Simulation summary

Within DFT-HSE06, trigonal ordered Ga0.5Al1.5NSb (P3m1, no. 156) is found to have a D(E) averaged from about 0.2 eV below to about 0.2 eV above EF of 0.183 states/eV per atom.

Within DFT-HSE06, hexagonal Ti2SiN (P63/mmc, no. 194) is found to have a D(E) averaged from about 0.2 eV below to about 0.2 eV above EF of 0.266 states/eV per atom.

tetragonal MgVPd2 (P4/mmm, no. 123) was studied in DFT-HSE06, where its D(E) averaged from about 0.2 eV below to about 0.2 eV above EF equals 0.469 states/eV per atom.

Within DFT-r2SCAN, tetragonal VPdAl2 (P4/mmm, no. 123) is found to have a D(E) averaged from about 0.2 eV below to about 0.2 eV above EF of 0.627 states/eV per atom, a ⟨vF⟩ of 3.559 10⁵ m/s, an unscreened plasma energy averaged over polarisation directions of 4.254 eV, an unscreened plasma energy in the basal plane of 4.233 eV, an ωp ∥ c of 4.296 eV and an orientation-averaged ρλ product of 11.60 10⁻¹⁶ Ω m².

Within DFT-r2SCAN, PdSbAs (Pmn21) (+1.6% biaxial strain in the (001) plane) is found to have a D(E) averaged from about 0.2 eV below to about 0.2 eV above EF of 0.360 states/eV per atom, an energy difference ΔE with respect to the unstrained lattice of 6.496 meV per atom and an average in-plane normal stress (+ tensile, − compressive) of 3.014 GPa.

Within HISS+SOC, cubic MoIrGe (F-43m, no. 216) is found to have a D(E) averaged from about 0.2 eV below to about 0.2 eV above EF of 0.634 states/eV per atom and a ⟨vF⟩ of 4.014 10⁵ m/s.

hexagonal Zr3PtCu2Al3 (P-62m, no. 189) was studied in DFT (LDA), where its D(E) averaged from about 0.2 eV below to about 0.2 eV above EF equals 0.492 states/eV per atom.

Co2MnNiB2 (Fmm2) (+1.5% shear strain between [001] and [100]) was studied in r2SCAN+rVV10, where its D(E) averaged from about 0.2 eV below to about 0.2 eV above EF equals 0.297 states/eV per atom, its near-EF spin polarization equals -27.12 %, its maximum spin magnetic moment on a single atom equals 3.155 μB, its energy difference ΔE with respect to the unstrained lattice equals 0.886 meV per atom and its τ equals 2.116 GPa.

monoclinic WSTe (C2/m, no. 12) was studied in r2SCAN+rVV10, where its D(E) averaged from about 0.2 eV below to about 0.2 eV above EF equals 0.311 states/eV per atom.

Within DFT (LDA), Ti3CuAl2 (P2/m) is found to have a D(E) averaged from about 0.2 eV below to about 0.2 eV above EF of 1.057 states/eV per atom.

B2 AuMg (Pm-3m) (+2.25% biaxial strain in the (001) plane, other dimensions held) was studied in r2SCAN+SOC, where its D(E) averaged from about 0.2 eV below to about 0.2 eV above EF equals 0.280 states/eV per atom, its ⟨vF⟩ equals 13.44 10⁵ m/s, its energy difference ΔE with respect to the unstrained lattice equals 10.06 meV per atom and its average in-plane normal stress (+ tensile, − compressive) equals 3.788 GPa.

orthorhombic PbSiC (Imm2, no. 44) was studied in DFT-r2SCAN, where its D(E) averaged from about 0.2 eV below to about 0.2 eV above EF equals 0.303 states/eV per atom.